LuH$_{2}$O$_{2}$Cl (P2$_{1}$/m, monoclinic) / HSE12 / calculated smallest direct gap: 6.885 eV
MgRuCoSi (F$\bar{4}$3m, cubic), (110) face, film thickness 6.2 Å / vdW-DF-cx (remark: doubtful: it includes the strain energy of another functional's geometry) / surface energy: 2.11 J/m²
ZnVAlO$_{4}$ (Imma, orthorhombic) / HSE12 / largest spin moment on one atom: 1.664 μB
Ba2Ta2O7 (C2/m) / HSE06 / shortest distance between two atoms: 1.830 Å